Calculated properties

r²SCAN+U gives Na4NpO5 in I4/m a theoretical direct band gap of 2.94 eV and a theoretical Eg^SOC of 2.30 eV.

HSE06 gives K3Mg2US6 in C2/m a theoretical direct band gap of 2.94 eV.